DFT results

With DFT-HSE06, we obtain for Tl2MgFCl3 (Immm, #71) a density of 5.330 g/cm³, a mean distance to the nearest neighbour of 2.579 Å, a lattice constant a of 3.924 Å, a lattice constant b of 5.209 Å, a lattice constant c of 17.02 Å and a mean distance from the Mg site to its 2 nearest neighbours of 1.962 Å.